First-principles data

amorphous HfO2 with 6.7 OH per nm², reaction O-H* + Mo(NtBu)2(NMe2)2 → O-Mo(NtBu)(NHtBu)(NMe2)2* (Mo(NtBu)2(NMe2)2 = bis(tert-butylimido)bis(dimethylamido)molybdenum), 2.39 nm² cell / optB88-vdW//r²SCAN+rVV10 (remark: not checked against measurements; one patch of a glass that a learned potential made) / reaction energy (from the separated reactants to the adsorbed products): -2.08 eV
bare Ru(0001), reaction C3H8ClSi* → CH2* + C2H6ClSi* at a full inhibitor layer of chlorotrimethylsilane (bound by SiMe3Cl → SiC3H8Cl* + ½ H2; 2.5 per nm²), 1.57 nm² cell / RPBE//r²SCAN+rVV10 (remark: r2SCAN+rVV10 missed its lab check on layers' densities and losses; some of the layer's molecules broke further as it was packed; the products may lie far above their lowest places) / reaction energy (to the adsorbed products): -0.08 eV
bare Mo(110), reaction MoO2Cl2 → MoOCl2* + O* at a full inhibitor layer of pyridine (bound by pyridine → C5H4N* + ½ H2; 4.6 per nm²), 1.54 nm² cell, gas at 10 Pa / transition-state theory on r²SCAN+rVV10 (remark: not checked against measurements; from a constrained structure, not a true saddle; other bonds change too; the adsorbed precursor is ionized, so this holds only at about one per cell; the inhibitors move aside, over an unknown barrier; the rate leaves out the wait in a deeper state, so may be far too fast; the top may be a constrained point on the way into the layer; the top may be too high; with estimated vibrations) / log10 of the net rate per site in s⁻¹, ignoring competing reactions (550 °C): 3.7
bare TiN(100), reaction Ru(EtCp)2 → C14H17Ru* + H* (by C-H scission, on the surface's metal atoms; Ru(EtCp)2 = bis(ethylcyclopentadienyl)ruthenium) at a full inhibitor layer of p-toluidine (bound by toluidine → C7H8N* + ½ H2; 5.6 per nm²), 1.78 nm² cell / r²SCAN+rVV10 (remark: not checked against measurements; a surface atom is drawn up, over an unknown barrier; from a constrained structure, not a true saddle; its electronic state is in doubt) / transition-state energy (relative to the separated reactants): 6.63 eV / activation barrier (from the adsorbed state): 7.20 eV / shift of the transition-state energy by the inhibitor (inhibited less uninhibited surface, each at its best site): 6.30 eV
bare Cu(111) surface, reaction C4H11O3Si* + H2O → Si(nBu)(OH)3 + OH* at a full inhibitor layer of butyltrihydroxysilane (bound by Si(nBu)(OH)3 → SiC4H11O3* + ½ H2; 5.4 per nm²), 10 Pa gas pressure, 1.48 nm² cell / transition-state theory on r²SCAN+rVV10 (remark: this method missed its lab check on layers' densities and losses) / Arrhenius activation energy of desorption of the gaseous product (250 °C): 1.17 eV / log10 of the prefactor of desorption of the gaseous product in s⁻¹ (250 °C): 21.3 / log10 of the rate constant of desorption of the gaseous product in s⁻¹ (250 °C): 10.1
Si0.5Ge0.5(100) surface with each dimer's Si bearing OH and its Ge bearing H, on alternate sides of the dimer row, reaction O-H* + HfCl4 → O-HfCl3* + HCl, 1.22 nm² of surface per supercell / rev-vdW-DF2//r²SCAN+rVV10 (remark: not checked against measurements; one random arrangement of the alloy) / reaction energy (from the separated reactants to the adsorbed products): -0.78 eV / reaction energy (from the separated reactants to the separated products): -0.36 eV / desorption energy of the gaseous product: 0.42 eV
amorphous Al2O3 surface bearing 7.2 OH groups per nm², diethylzinc adsorbed on a full inhibitor layer of aniline (bound by aniline + OH* → C6H6N* + H2O; 4.5 per nm²), 10 Pa gas pressure, 1.11 nm² cell / transition-state theory on rev-vdW-DF2//r²SCAN+rVV10 (remark: not checked against measurements; one patch of a glass that a learned potential made; the slab has a lower form; with estimated vibrations) / log10 of the equilibrium fractional coverage by the intact molecule, ignoring reactions (250 °C): -9.9
a-WO3 with 4.1 OH/nm² (W native oxide model), reaction [C4H9O3P]H* + MoO2Cl2 → [C4H9O3P]MoO2Cl* + HCl at a full inhibitor layer of butylphosphonic acid (bound by BuPO3H2 + OH* → PC4H10O3* + H2O; 1.4 per nm²), less one molecule per cell,, 10 Pa gas pressure, 1.46 nm² cell / transition-state theory on HSE06-D3(BJ)//r²SCAN+rVV10 (remark: not checked against measurements; a chelated product may be lower; a lower path may exist; from a constrained structure, not a true saddle; one patch of a glass that a learned potential made; the products lie above the transition state; the separated products may be too high; with estimated vibrations) / log10 of the net rate per site in s⁻¹, ignoring competing reactions (250 °C): 1.2 / log10 of the net rate per site in s⁻¹, ignoring competing reactions (400 °C): 0.9 / log10 of the net rate per site in s⁻¹, ignoring competing reactions (550 °C): 0.6
amorphous InGaZnO4 surface bearing 6.9 OH groups per nm², RuO4 adsorbed, 1.16 nm² of surface per supercell / transition-state theory on HSE06-D3(BJ)//r²SCAN+rVV10 (remark: not checked against measurements; one patch of a glass that a learned potential made; the slab has a lower form) / Arrhenius activation energy of molecular desorption (250 °C): 0.73 eV / log10 of the rate constant of molecular desorption in s⁻¹ (150 °C): 8.3 / log10 of the rate constant of molecular desorption in s⁻¹ (250 °C): 9.9 / log10 of the rate constant of molecular desorption in s⁻¹ (350 °C): 11.0 / log10 of the rate constant of molecular desorption in s⁻¹ (450 °C): 11.8
amorphous MoO3, OH coverage 4.1 nm⁻² (native MoOx model), reaction Ru(EtCp)2 → C14H17Ru* + H* (by C-H scission; Ru(EtCp)2 = bis(ethylcyclopentadienyl)ruthenium) at a full inhibitor layer of pyridine (bound by pyridine → C5H4N* + H*; 2.0 per nm²), less one molecule per cell,, 1.46 nm² of surface per supercell / rev-vdW-DF2//r²SCAN+rVV10 (remark: not checked against measurements; an unconfirmed saddle; its electronic state is in doubt; one patch of a glass that a learned potential made) / transition-state energy (relative to the separated reactants): 1.42 eV / activation barrier (from the adsorbed state): 2.26 eV / shift of the transition-state energy by the inhibitor (inhibited less uninhibited surface, each at its best site): 1.17 eV
SiOCH model surface of methylated a-SiO2 (2.8 Si-CH3/nm², 1.4 OH/nm²), reaction Ru(PhEt)(Et-chd) → Ru(PhEt)* + Et-chd (Ru(PhEt)(Et-chd) = (1-ethyl-1,4-cyclohexadiene)(ethylbenzene)ruthenium) at a full inhibitor layer of butylphosphonic acid (bound by BuPO3H2 + OH* → PC4H10O3* + H2O; 0.7 per nm²), 10 Pa gas pressure, 1.45 nm² cell / transition-state theory on r²SCAN+rVV10 (remark: not checked against measurements; no saddle was found; one patch of a glass that a learned potential made; the products lie above the transition state; the slab may have a lower form; with estimated vibrations) / log10 of the net rate per site in s⁻¹, ignoring competing reactions (150 °C): -35.5 / log10 of the net rate per site in s⁻¹, ignoring competing reactions (250 °C): -27.9 / log10 of the net rate per site in s⁻¹, ignoring competing reactions (350 °C): -22.7
disordered RuO2 on Ru(0001) with an OH density of 3.8 nm⁻² (ruthenium native-oxide model), reaction AlMe3 → AlMe2* + Me* (AlMe3 = trimethylaluminium), 10 Pa gas pressure, 1.57 nm² cell / transition-state theory on optB88-vdW//r²SCAN+rVV10 (remark: r2SCAN+rVV10 missed its lab check on sticking probabilities; a lower, reacted state exists; includes a change of the surface's moments; includes a rearrangement of the surface; its electronic state is in doubt; no saddle was found; one patch of a glass that a learned potential made; the product can fall back, so it assumes a further step that takes 1 s) / log10 of the net rate per site in s⁻¹, ignoring competing reactions (150 °C): 4.5 / log10 of the net rate per site in s⁻¹, ignoring competing reactions (250 °C): 4.4 / log10 of the net rate per site in s⁻¹, ignoring competing reactions (350 °C): 2.3 / log10 of the net rate per site in s⁻¹, ignoring competing reactions (450 °C): -0.1
AlN(0001), with NH2 on three in four of the top Al atoms and NH3 on the rest, carrying the product of N-H* + Ru(dmpd)2 → N-Ru(dmpd)* + Hdmpd, reaction Ru(dmpd)* + H2 → RuH* + Hdmpd, 10 Pa gas pressure, 1.00 nm² cell / transition-state theory on rev-vdW-DF2//r²SCAN+rVV10 (remark: not checked against measurements; a structure isn't fully relaxed; the polar slab has an unscreened field; the precursor's own reaction is doubtful; the product can fall back, so it assumes a further step that takes 1 s; the reference surface relaxed to a lower form; the saddle may be that of another motion) / log10 of the net rate per site in s⁻¹, ignoring competing reactions (150 °C): -17.0 / log10 of the net rate per site in s⁻¹, ignoring competing reactions (250 °C): -15.6 / log10 of the net rate per site in s⁻¹, ignoring competing reactions (350 °C): -14.6 / log10 of the net rate per site in s⁻¹, ignoring competing reactions (450 °C): -12.4
bare C54-TiSi2(001), reaction C6H6N* + H2 → aniline + H* at a full inhibitor layer of aniline (bound by aniline → C6H6N* + H*; 4.5 per nm²), 1.57 nm² cell / optB88-vdW//r²SCAN+rVV10 (remark: r2SCAN+rVV10 missed its lab check on layers' densities and losses; other bonds change too; the slab has a lower form) / reaction energy (from the separated reactants to the adsorbed products): -0.20 eV / reaction energy (from the separated reactants to the separated products): 1.65 eV / desorption energy of the gaseous product: 1.85 eV
bare Rh(111), reaction [C6H5N]H* + Ru(EtCp)2 → [C6H5N]Ru(EtCp)* + EtCpH (Ru(EtCp)2 = bis(ethylcyclopentadienyl)ruthenium) at a full inhibitor layer of aniline (bound by aniline → C6H6N* + ½ H2; 3.0 per nm²), 0.99 nm² cell / r²SCAN+rVV10 (remark: not checked against measurements; r2SCAN+rVV10's magnetism here may be an artefact) / transition-state energy (relative to the separated reactants): 1.61 eV / reaction energy (from the separated reactants to the adsorbed products): 1.41 eV / reaction energy (from the separated reactants to the separated products): 2.08 eV
bare W(110) surface, (diisopropylamino)silane adsorbed on a full inhibitor layer of butanethiol (bound by BuSH → C4H9S* + ½ H2; 6.1 per nm²), 1.48 nm² of surface per supercell / transition-state theory on optB88-vdW//r²SCAN+rVV10 (remark: not checked against measurements; with estimated vibrations) / log10 of the rate constant of molecular desorption in s⁻¹ (150 °C): 12.7
OH-terminated wz-CoO(0001), 5.7 bridge-bonded OH per nm², a model for cobalt's native oxide, reaction [C4H9O3P]H* + MoCl5 → [C4H9O3P]MoCl4* + HCl at a full inhibitor layer of butylphosphonic acid (bound by BuPO3H2 → PC4H10O3* + H*; 2.8 per nm²), 10 Pa gas pressure, 1.40 nm² cell / transition-state theory on r²SCAN+rVV10 (remark: not checked against measurements; an unconfirmed saddle; its electronic state is in doubt; with estimated vibrations) / Arrhenius activation energy of the reaction from the adsorbed state (400 °C): 0.73 eV / log10 of the prefactor of the reaction from the adsorbed state in s⁻¹ (400 °C): 13.2 / log10 of the rate constant of the reaction from the adsorbed state in s⁻¹ (400 °C): 7.8 / log10 of the reaction probability per collision (400 °C): 0.0
bare cubic TaN(100), distorted, MoCl5 adsorbed on a full inhibitor layer of 3-hexyne (bound by hexyne → C6H9* + ½ H2; 3.2 per nm²), 1.54 nm² of surface per supercell / transition-state theory on optB88-vdW//r²SCAN+rVV10 (remark: not checked against measurements; each molecule is taken to wait as the bound ion; its electronic state is in doubt; the adsorbed precursor is ionized, so this holds only at about one per cell; the ideal slab's distortion is peculiar to this cell; with estimated vibrations) / Arrhenius activation energy of molecular desorption (400 °C): 1.56 eV / log10 of the rate constant of molecular desorption in s⁻¹ (250 °C): 1.8 / log10 of the rate constant of molecular desorption in s⁻¹ (400 °C): 5.2 / log10 of the rate constant of molecular desorption in s⁻¹ (550 °C): 7.3
(0001) facet of hexagonal La2O3 bearing 10.0 hydroxyl (OH) groups per square nanometer, MoCl5 adsorbed on a full inhibitor layer of aniline (bound by aniline + OH* → C6H6N* + H2O; 3.3 per nm²), less one molecule per cell,, 1.20 nm² of surface per supercell / HSE06-D3(BJ)//r²SCAN+rVV10 (remark: not checked against measurements; the adsorbed precursor is ionized, so this holds only at about one per cell; the slab has a lower form; the surface has many forms, and lower ones may exist) / molecular adsorption energy (negative if bound): -1.84 eV
Si(100)-(2×1), with one H on each dimer atom, carrying the product of Si-H* + Mo(NMe2)4 → Si-Mo(NMe2)3* + HNMe2, H2 adsorbed, 1.18 nm² of surface per supercell / r²SCAN+rVV10 (remark: the precursor's own reaction is doubtful) / change in the cell's dipole moment on adsorption (positive if its positive end points outward): -0.06 e Å / zero-point correction to the adsorption energy: 0.19 eV / harmonic entropy of adsorption (250 °C, 1 bar): -131 J/(mol K)